OH-terminated α-cristobalite SiO2(101) bearing 4.9 single Si–OH groups per square nanometer, surface O atom (bonded to 2 Si, and to Mg of the adsorbate; 1.7 Å below the adsorbate-free surface's top heavy atom) beside the adsorbed product of the step Mg-O-H* + HfCl4 → Mg-O-HfCl3* + HCl (earlier: MgCp2 binds at O-H and loses Cp as CpH, then H2O replaces the grafted group's Cp with OH, releasing CpH), surface concentration Γ = 0.61 nm⁻² | r2SCAN on r2SCAN+rVV10 geometries (remark: the product may have lower forms) | O Bader charge (ground state) -1.64 e | Bader charge on core-ionised O, counting the hole's positive charge -0.93 e
alpha-Al2O3, Mg(Al)–C(Al) pair, charge state 0 | r2SCAN | QTAIM charge of a single O atom 0.9 Å away from the defect centre -1.36 e | QTAIM charge of a single O atom 1.9 Å away from the defect centre -1.38 e | QTAIM charge of a single O atom 2.0 Å away from the defect centre -1.66 e | QTAIM charge of a single O atom 2.2 Å away from the defect centre -1.66 e | Bader charge of one O atom 2.7 Å from the defect center (lower value of the 2 types at that distance) -1.66 e | q_Bader(O) for one atom 2.7 Å from the defect center (higher of 2 distinct values at this distance) -1.40 e
monoclinic HfO2 (space group P21/c), P(O) defect, defect charge +1, O site with CN = 3, host d(O–Hf) = 2.04–2.14 Å | r2SCAN | QTAIM charge of a single O atom 4.0 Å away from the defect centre -1.34 e | QTAIM charge of a single O atom 4.2 Å away from the defect centre -1.34 e | QTAIM charge of a single O atom 4.5 Å away from the defect centre -1.34 e